r2SCAN predicts that the (100) surface of ZrTaSi in P4/nmm (3.8 Å film) has a N(E) within ~0.2 eV of E$_{F}$ of 0.980 states/eV per atom. PBEsol predicts that a GaCrTaC(11$\bar{2}$0) slab in P$\bar{3}$m1, trigonal (film thickness 4.5 Å) has a N(E) within ~0.2 eV of E$_{F}$ of 0.615 states/eV per atom, a spin polarisation of the electronic states near the Fermi level of 0.68 % and a highest spin magnetic moment among all atomic sites of 0.597 μ_B. r2SCAN gives BaPdGe2 in R-3m a N(E) within ~0.2 eV of E$_{F}$ of 0.339 states/eV per atom and an average v$_{F}$ of 5.805 10⁵ m/s. r2SCAN gives an Al$_{3}$CuY$_{2}$(11$\bar{2}$0) slab in P3m1, trigonal (film thickness 4.4 Å) a N(E) within ~0.2 eV of E$_{F}$ of 0.792 states/eV per atom. HSE06+D3(BJ) predicts that an atomically thin sheet of AgSb$_{2}$Te$_{4}$ in R$\bar{3}$m, rhombohedral (N = 2 layers) has a N(E) within ~0.2 eV of E$_{F}$ of 0.392 states/eV per atom. When Ni3Mn (Pm-3m) is measured, the ordered moment is 3.2 μB (for Mn, ordered alloy). HSE06 predicts that Ni$_{3}$Mn in I4/mmm, tetragonal has a N(E) within ~0.2 eV of E$_{F}$ of 0.287 states/eV per atom, a spin polarisation of the electronic states near the Fermi level of -25.13 % and a highest spin magnetic moment among all atomic sites of 3.867 μ_B. HISS gives a (100) film of HfRhSi (about 13 Å thick, with Nb for the outermost Hf) a N(E) within ~0.2 eV of E$_{F}$ of 0.290 states/eV per atom, a spin polarisation of the electronic states near the Fermi level of 2.46 % and a highest spin magnetic moment among all atomic sites of 0.880 μ_B. PBEsol predicts that a Sc$_{2}$AsSe(11$\bar{2}$0) slab in R$\bar{3}$m, rhombohedral (film thickness 5.7 Å) has a N(E) within ~0.2 eV of E$_{F}$ of 0.486 states/eV per atom. r2SCAN gives Au2Al in Cmc21 a N(E) within ~0.2 eV of E$_{F}$ of 0.257 states/eV per atom. HISS gives a SnAuGd(10$\bar{1}$0) slab in P6$_{3}$mc, hexagonal (film thickness 12.1 Å) a N(E) within ~0.2 eV of E$_{F}$ of 0.317 states/eV per atom, a spin polarisation of the electronic states near the Fermi level of 19.42 % and a highest spin magnetic moment among all atomic sites of 7.206 μ_B. PBEsol gives the (0001) surface of MgNi6Ga8 in R-3 (9.6 Å film) a N(E) within ~0.2 eV of E$_{F}$ of 0.319 states/eV per atom. r2SCAN predicts that Cu$_{4}$Ag$_{3}$ in Cm, monoclinic has a N(E) within ~0.2 eV of E$_{F}$ of 0.251 states/eV per atom.